Computed values

Ba₂AgAuAs₂ (11-20) (P-6m2, no. 187), 9.1 Å thick layer by PET-OMat-S (machine-learned potential) → surface energy γ 0.60 J/m²
Co₈LiZn₃Ge₄ (I4/mmm, no. 139) by r²SCAN → calculated band-gap energy 0.00 eV
Ba₆Mg₆In₄GaGe (P-62m, no. 189) by PBEsol → density of states within about 0.4 eV of the Fermi energy 0.736 states/eV per atom, maximum zone-centre vibrational frequency of the computational cell 209.8 cm^-1, mixing energy relative to Ba₃Mg₃In₂Ga and Ba₃Mg₃In₂Ge in the P-62m structure -1.046 meV atom⁻¹
FeSbSe (010) (P2₁/c, no. 14), 12.1 Å thick layer by r²SCAN → calculated minimum direct energy gap 0.442 eV
MgAuZn₂ (100) (I-4m2, no. 119), 10.1 Å thick layer by r²SCAN → surface energy γ 1.02 J/m²
CsHF (C2/m), neutral F vacancy, 24-atom cell, from the pure elements by HSE06 (remark: doubtful: it includes the strain energy of another functional's geometry) → formation energy E_f 6.11 eV
AuAsTe (100) (C2/m, no. 12), 22.9 Å thick layer by TM (remark: doubtful: it includes the strain energy of another functional's geometry) → surface energy γ 0.54 J/m²
NiCu₃, slab model of the (001) surface, ~13 Å slab cut parallel to {10-10} of the hexagonal parent structure, with Fe occupying the outermost Cu sites by r²SCAN → work function Φ 4.33 eV
PdSeS (P3m1), Cl substituting for S, 1 in 9 by r²SCAN+D3(BJ) → density of states within about 0.4 eV of the Fermi energy 0.370 states/eV per atom
AgBi₂O₃F (P2₁/m, no. 11) by r²SCAN → calculated widest DOS gap near the Fermi level EF 1.835 eV, calculated HOMO-LUMO energy gap ΔEHL 1.835 eV
GaP (P42/mnm) by r²SCAN-L → formation energy per atom -0.41 eV per atom; vs measured: GaP (F-43m): formation enthalpy = -24 kcal/mol, or -0.52 eV/atom (298 K)
Cd₂ZnS₂Te (P3m1, no. 156), neutral Cd monovacancy (V(Cd)) (site 1 of 4), 36-atom supercell, referenced to the pure elements by OFR2 (remark: doubtful: it includes the strain energy of another functional's geometry) → formation energy E_f 3.62 eV